First-principles data

Compound  Symmetry  Case  Method  Average outward displacement of the defect's nearest neighbors [angstrom]  Maximum host-atom displacement Δr_max [angstrom]
AlPtRuZn  F-43m  neutral Zn-on-Ru antisite, 32-atom cell  r2SCAN  0.055  0.087
HfMoRhZr  P4mm  neutral Mo-on-Rh antisite, 32-atom cell  r2SCAN  0.006  0.026
InAl2BP4  R3m  neutral B vacancy, 32-atom cell  r2SCAN  -0.339  0.376
Ag5In3  P3m1  neutral Ag vacancy defect (site 1 of 5), 32-atom cell  r2SCAN  -0.040  0.089
Bi2Sr3  R-3c  neutral Bi vacancy defect, 30-atom cell  r2SCAN  -0.053  0.217
Pb6Se3Sn2Te5  Amm2  neutral Se-on-Pb antisite (next to 5 Se and 1 Te), 32-atom cell  r2SCAN  0.118  0.198
Hf4S10Ti  P-3m1  neutral S vacancy defect (site 1 of 5), 45-atom cell  r2SCAN+D3(BJ)  0.295  0.319
GaNi6Ta  P4/mmm  neutral Ni-on-Ga antisite, 32-atom cell  r2SCAN  -0.016  0.032
CrN2W  Cm  neutral Cr-on-N antisite (site 1 of 2), 32-atom cell  PBEsol  0.148  0.481
Al3GaSb4  Cc  neutral Sb vacancy defect (site 4 of 4), 32-atom cell  r2SCAN  -0.267  0.895
Y2Fe3Al  P63/mmc  neutral Al vacancy, 36-atom cell  PBEsol  0.052  0.053
Pt2SSe5Sn  P3m1  neutral Se vacancy defect (site 3 of 5), 36-atom cell  r2SCAN+D3(BJ)  -0.017  0.672
Al2Si2Yb  P-3m1  neutral Al vacancy defect, 30-atom cell  r2SCAN  -0.001  0.108
As6Rh7Yb4  Im-3m  neutral As vacancy defect, 34-atom cell  PBEsol  0.097  0.341
GaN8ScY6  R-3m  neutral N vacancy defect (site 4 of 4), 48-atom cell  r2SCAN  0.093  0.094
Hf4AuGeN2  P-6m2  neutral Au vacancy, 32-atom cell  r2SCAN  -0.021  0.044
AlInPSb  Pmc2_1  neutral In vacancy defect, 32-atom cell  r2SCAN  -0.287  0.545
Ca6Ge2O  P2_1/c  neutral Ca vacancy defect (site 2 of 3), 36-atom cell  r2SCAN  0.100  0.974
Cl6LaRb3  R-3  neutral Rb vacancy defect (site 2 of 2), 30-atom cell  PBEsol  0.577  1.532
AlPt2Ti  P4/mmm  neutral Al-on-Ti antisite, under -1% of biaxial strain in the (001) plane, 48-atom cell  PBEsol  0.008  0.053
Ga3MgSn4Sr2  C222  neutral Sn vacancy defect (site 2 of 3), 30-atom cell  r2SCAN  -0.833  2.832
AuFeSc2  P4/mmm  neutral Fe vacancy defect, 32-atom cell  r2SCAN  -0.025  0.049
La2RuZn3  R-3m  neutral Zn vacancy defect, 24-atom cell  r2SCAN  0.109  0.259
Se8Ta3W  Cm  neutral Se vacancy defect (site 8 of 8), 36-atom cell  r2SCAN+D3(BJ)  0.356  0.864